Ta2Cu in #123; PW91; electronic density of states near the Fermi level (within about 0.2 eV) 0.625 states/eV per atom; Fermi velocity averaged over the Fermi surface 4.522 10⁵ m/s; isotropic shear modulus μ (Hill approximation) 51.27 GPa; E_Hill 140.2 GPa; elastic stiffness c11 249.1 GPa; elastic stiffness c12 141.3 GPa
MgZnGeSb2 in P-6m2, at 0.5 GPa; r²SCAN; electronic density of states near the Fermi level (within about 0.2 eV) 0.349 states/eV per atom
Co3Au3Sn2 in #166; PBE (remark: doubtful: it relaxed to a cell whose proportions differ from the given one's by over 8%); electronic density of states near the Fermi level (within about 0.2 eV) 0.800 states/eV per atom; spin polarisation near the Fermi level -45.73 %; largest local spin magnetic moment μ_spin 1.757 μ_B
Ru2PtNi in #156, -1.5% biaxial strain in the (0001) plane; optB88-vdW (remark: doubtful: the average over energy may be far from the value at the Fermi level itself, and can even change the other way); electronic density of states near the Fermi level (within about 0.2 eV) 1.362 states/eV per atom
ZrNbCN in #123; WC; electronic density of states near the Fermi level (within about 0.2 eV) 0.359 states/eV per atom; Fermi velocity averaged over the Fermi surface 7.856 10⁵ m/s
Sb2RuFeO6 in #25; LAK (remark: doubtful); electronic density of states near the Fermi level (within about 0.2 eV) 0.315 states/eV per atom; spin polarisation near the Fermi level -75.65 %; largest local spin magnetic moment μ_spin 3.750 μ_B
AuAgIn8 in #21; PBE (remark: doubtful: the k-mesh, or the interpolation on it, may be too coarse); electronic density of states near the Fermi level (within about 0.2 eV) 0.403 states/eV per atom
Hf2ZrTi2N5 in Cm, +2.4% biaxial strain in the (010) plane; PBE; electronic density of states near the Fermi level (within about 0.2 eV) 0.413 states/eV per atom; average in-plane stress (tensile positive) 11.91 GPa
HfZrN2 in #123; SCAN; electronic density of states near the Fermi level (within about 0.2 eV) 0.294 states/eV per atom; Fermi velocity averaged over the Fermi surface 10.66 10⁵ m/s
GeSi2C2 in #160; PW91; electronic density of states near the Fermi level (within about 0.2 eV) 0.130 states/eV per atom
rock-salt SiC; PBE; electronic density of states near the Fermi level (within about 0.2 eV) 0.150 states/eV per atom; total energy per atom referenced to the zinc-blende (B3) structure 742.8 meV/atom; Fermi velocity averaged over the Fermi surface 5.212 10⁵ m/s
C15 NbCr2; revPBE; electronic density of states near the Fermi level (within about 0.2 eV) 1.117 states/eV per atom
InGaNAs in #156; PBEsol; electronic density of states near the Fermi level (within about 0.2 eV) 0.317 states/eV per atom
BiInSb2Te6 in #160; LDA; electronic density of states near the Fermi level (within about 0.2 eV) 0.077 states/eV per atom
Fe6CoNi in #123; PBE; electronic density of states near the Fermi level (within about 0.2 eV) 0.792 states/eV per atom; spin polarisation near the Fermi level -43.36 %; largest local spin magnetic moment μ_spin 2.646 μ_B
MoO2Se in #123, at 5 GPa; revPBE (remark: doubtful); electronic density of states near the Fermi level (within about 0.2 eV) 0.182 states/eV per atom; Fermi velocity averaged over the Fermi surface 4.699 10⁵ m/s
B2 WMo in Pm-3m, -4.5% uniaxial strain along [111]; PBE; electronic density of states near the Fermi level (within about 0.2 eV) 0.522 states/eV per atom; strain energy per atom 39.13 meV/atom; σ_uniaxial (tensile > 0) -18.18 GPa
Ta2C in #166; PBE; electronic density of states near the Fermi level (within about 0.2 eV) 0.611 states/eV per atom; Fermi velocity averaged over the Fermi surface 3.765 10⁵ m/s
Hf2PtZn in #99, on the lattice of Ti2PtZn; LDA; electronic density of states near the Fermi level (within about 0.2 eV) 0.522 states/eV per atom; Fermi velocity averaged over the Fermi surface 4.529 10⁵ m/s
TiSnSe4 in #65; r²SCAN; electronic density of states near the Fermi level (within about 0.2 eV) 0.199 states/eV per atom
HfTa3C4 in #221, on the lattice of Ta3NbC4; PBEsol; electronic density of states near the Fermi level (within about 0.2 eV) 0.272 states/eV per atom
NaPb in #123; PBE; electronic density of states near the Fermi level (within about 0.2 eV) 0.478 states/eV per atom
Ho2O2Te in #164; LAK (remark: doubtful); electronic density of states near the Fermi level (within about 0.2 eV) 0.347 states/eV per atom; spin polarisation near the Fermi level -73.03 %
ZrHfCN in R3m; MS2; electronic density of states near the Fermi level (within about 0.2 eV) 0.228 states/eV per atom; Fermi velocity averaged over the Fermi surface 8.801 10⁵ m/s